| Compound | Symmetry | Method | Remark | Energy of mixing from Sr3SiO and Sr3GeO in the Pnma structure [meV/atom] |
|---|---|---|---|---|
| Sr6SiGeO2 | Pmn21 | PBE0-1/3 | doubtful: it includes the strain energy of another functional's geometry | -0.098 |